DFT results

r2SCAN+rVV10//rev-vdW-DF2 gives the reaction MoCp(CO)2(NO)* → Mo(cyclo[CCHCHCHCH])(CO)2(NO)* + H* on Mo(321) precovered with 1.8 (Cp) per nm² (1.67 nm² surface supercell) (remark: the same calculation in rev-vdW-DF2 missed its lab check on clean surfaces' barriers; an adsorbed state may be short-lived) an activation barrier relative to the adsorbed reactant of 1.03 eV.